First-principles data

Ge7SeTe6 (R3), biaxially strained by -3.6% in the (0001) plane by PBEsol (remark: doubtful: it relaxed to a cell whose proportions differ from the given one's by over 8%) -> energy relative to the unstrained cell 21.09 meV/atom, mean in-plane stress, positive in tension -3.513 GPa
PtGe3Se3Te (P4/mmm), uniaxial [110] strain of -1% by PET-OMAD-S (machine-learned potential) -> energy relative to the unstrained cell 0.285 meV/atom, uniaxial stress, positive in tension -0.445 GPa